| formula | symmetry | system | method | remark | net spin moment of the cell [μB] | largest spin moment on one atom [μB] |
|---|---|---|---|---|---|---|
| 4H-ZnS | - | Sb_{Zn} defect (site 2 of 2), 6.25% Sb doping | LDA | - | 0.936 | 0.213 |
| NaO | P6_3/mmc, no. 194 | N_{O} defect, site fraction 1/16 | r²SCAN | - | 1 | 0.429 |
| VScO4 | P2/c, no. 13 | v_{V}^{0} defect, 48-atom host supercell | r2SCAN+D3(BJ) | - | 5 | 1.295 |
| Mg2Zn5S7 | R3m | neutral Mg vacancy (site 2 of 2), 42-atom cell | r2SCAN+D4 | doubtful: the moment doesn't fit the electron count, so bands are partly filled on this k-mesh | 1.826 | 0.355 |